Simulation summary

With r2SCAN, we obtain for Pt2 Rh1 Ta1 (Amm2) a shear modulus of 114 GPa, a Young's modulus E of 303 GPa, a Poisson's ratio of 0.32, a mass density of 18.4 g cm⁻³, a bulk modulus under hydrostatic loading of 288 GPa and an A^U of 0.21.
With r2SCAN, we obtain for Fe1 Ni3 (R-3m) a shear modulus of 90.6 GPa, a Young's modulus E of 237 GPa, a Poisson's ratio of 0.31, a mass density of 8.88 g cm⁻³, a bulk modulus under hydrostatic loading of 206 GPa and an A^U of 1.4.
Calculations on HoBi (holmium monobismuthide) (Fm-3m) with r²SCAN+rVV10 yield a shear modulus of 39.4 GPa, a Young's modulus E of 97.8 GPa, a Poisson's ratio of 0.24, a mass density of 10.2 g cm⁻³, a bulk modulus under hydrostatic loading of 62.8 GPa and an A^U of 1.2.
Calculations on ordered HfSb0.25As0.5P0.25 (P-6m2) with r2SCAN yield a shear modulus of 70.9 GPa, a Young's modulus E of 180 GPa, a Poisson's ratio of 0.27, a mass density of 10.4 g cm⁻³, a bulk modulus under hydrostatic loading of 131 GPa and an A^U of 1.0.
With r2SCAN, we obtain for Al5 Fe1 Rh4 (P4/mmm) a shear modulus of 124 GPa, a Young's modulus E of 305 GPa, a Poisson's ratio of 0.23, a mass density of 7.79 g cm⁻³, a bulk modulus under hydrostatic loading of 190 GPa and an A^U of 0.03.
With r²SCAN+rVV10, we obtain for As1 La1 Te1 (Pnma) a shear modulus of 38.7 GPa, a Young's modulus E of 96.6 GPa, a Poisson's ratio of 0.25, a mass density of 6.64 g cm⁻³, a bulk modulus under hydrostatic loading of 63.6 GPa and an A^U of 0.33.
With r2SCAN, we obtain for Al1 O6 Sn1 Ta1 (P-31c) a shear modulus of 120 GPa, a Young's modulus E of 305 GPa, a Poisson's ratio of 0.27, a mass density of 7.29 g cm⁻³, a bulk modulus under hydrostatic loading of 219 GPa and an A^U of 0.11.
With r2SCAN, we obtain for MoFeGe (F-43m) a shear modulus of 106 GPa, a Young's modulus E of 275 GPa, a Poisson's ratio of 0.29, a mass density of 8.58 g cm⁻³, a bulk modulus under hydrostatic loading of 219 GPa and an A^U of 0.01.
Calculations on SrIn2GeSi (P3m1) with r2SCAN yield a shear modulus of 29.9 GPa, a Young's modulus E of 74.8 GPa, a Poisson's ratio of 0.25, a mass density of 5.26 g cm⁻³, a bulk modulus under hydrostatic loading of 49.1 GPa and an A^U of 0.33.
Calculations on Au15 Pd1 (P-6m2) with r2SCAN yield a shear modulus of 23.3 GPa, a Young's modulus E of 66.6 GPa, a Poisson's ratio of 0.43, a mass density of 18.3 g cm⁻³, a bulk modulus under hydrostatic loading of 154 GPa and an A^U of 0.40.
Calculations on Pd1 Rh1 Zr2 (Amm2) with r2SCAN yield a shear modulus of 34.5 GPa, a Young's modulus E of 96.5 GPa, a Poisson's ratio of 0.40, a mass density of 8.78 g cm⁻³, a bulk modulus under hydrostatic loading of 152 GPa and an A^U of 1.7.
With r²SCAN+rVV10, we obtain for C12H18BaN8O10 (C2) a shear modulus of 10.3 GPa, a Young's modulus E of 27.4 GPa, a Poisson's ratio of 0.33, a mass density of 2.09 g cm⁻³, a bulk modulus under hydrostatic loading of 24.9 GPa and an A^U of 1.7.
With r2SCAN, we obtain for Ga4 La2 O9 (Pbam) a shear modulus of 54.0 GPa, a Young's modulus E of 141 GPa, a Poisson's ratio of 0.30, a mass density of 5.88 g cm⁻³, a bulk modulus under hydrostatic loading of 118 GPa and an A^U of 0.40.
With r2SCAN, we obtain for Al1 Ca1 F1 O4 Sr2 (Fmmm) a shear modulus of 67.6 GPa, a Young's modulus E of 167 GPa, a Poisson's ratio of 0.24, a mass density of 4.48 g cm⁻³, a bulk modulus under hydrostatic loading of 105 GPa and an A^U of 0.12.
Experimentally, PtBr2 (phase not stated) has a density of 6.652 g/cm³. With r²SCAN+rVV10, we obtain for PtBr2 (platinous bromide) (R-3m) a shear modulus of 6.2 GPa, a Young's modulus E of 16.5 GPa, a Poisson's ratio of 0.33, a mass density of 7.28 g cm⁻³, a bulk modulus under hydrostatic loading of 16.2 GPa and an A^U of 3.5.
Calculations on Al1 Ca2 Sn2 (C2/m) with r2SCAN yield a shear modulus of 17.6 GPa, a Young's modulus E of 46.6 GPa, a Poisson's ratio of 0.32, a mass density of 4.19 g cm⁻³, a bulk modulus under hydrostatic loading of 44.0 GPa and an A^U of 2.1.
With r2SCAN, we obtain for Ga1 Ni4 Ti1 (C2/m) a shear modulus of 68.6 GPa, a Young's modulus E of 184 GPa, a Poisson's ratio of 0.34, a mass density of 8.34 g cm⁻³, a bulk modulus under hydrostatic loading of 194 GPa and an A^U of 1.5.
With r2SCAN, we obtain for Au3 Mg3 Zn2 (Immm) a shear modulus of 19.4 GPa, a Young's modulus E of 54.2 GPa, a Poisson's ratio of 0.40, a mass density of 9.79 g cm⁻³, a bulk modulus under hydrostatic loading of 85.8 GPa and an A^U of 26.
Calculations on HfZr3Ge2 (Fmm2) with r2SCAN yield a shear modulus of 93.5 GPa, a Young's modulus E of 226 GPa, a Poisson's ratio of 0.21, a mass density of 8.34 g cm⁻³, a bulk modulus under hydrostatic loading of 130 GPa and an A^U of 0.11.
With r²SCAN+rVV10, we obtain for Sr6Se5S (C2/m) a shear modulus of 31.7 GPa, a Young's modulus E of 77.8 GPa, a Poisson's ratio of 0.23, a mass density of 4.41 g cm⁻³, a bulk modulus under hydrostatic loading of 47.8 GPa and an A^U of 0.66.
With r2SCAN, we obtain for Mg1 Ni1 Zr1 (Cmcm) a shear modulus of 40.9 GPa, a Young's modulus E of 104 GPa, a Poisson's ratio of 0.27, a mass density of 5.21 g cm⁻³, a bulk modulus under hydrostatic loading of 75.1 GPa and an A^U of 1.9.
With r2SCAN, we obtain for Au5 Bi1 Zn1 (P4/mmm) a shear modulus of 23.9 GPa, a Young's modulus E of 66.7 GPa, a Poisson's ratio of 0.40, a mass density of 15 g cm⁻³, a bulk modulus under hydrostatic loading of 110 GPa and an A^U of 0.80.
Calculations on RuIrGaGe (F-43m) with r2SCAN yield a shear modulus of 78.4 GPa, a Young's modulus E of 212 GPa, a Poisson's ratio of 0.35, a mass density of 13.1 g cm⁻³, a bulk modulus under hydrostatic loading of 238 GPa and an A^U of 0.93.
Calculations on Ni3Pt4Ga2 (C2/m) with r2SCAN yield a shear modulus of 60.9 GPa, a Young's modulus E of 167 GPa, a Poisson's ratio of 0.37, a mass density of 15 g cm⁻³, a bulk modulus under hydrostatic loading of 215 GPa and an A^U of 0.78.